Calculated properties

tetragonal Sn₂CuRhLa in P4/nmm, #129 by DFT-r2SCAN → lightness in the CIE L*a*b* color space 74, colour parameter a* -2, CIELAB b* (+ yellow, − blue) 7, CIE 1976 a,b chroma 7
tetragonal ZnPt₅P in P4/mmm, #123 by DFT-r2SCAN → V/N 15.0 Å³ per atom
Fr2TlCeF6 in Fm-3m by r2SCAN+U → formation energy relative to the convex hull 17 meV per atom, volumetric mass density 6.17 g/cm^3
tetragonal Sn₂Pt₉Sb in P4/mmm, #123 by DFT-r2SCAN → bulk elastic modulus 218 GPa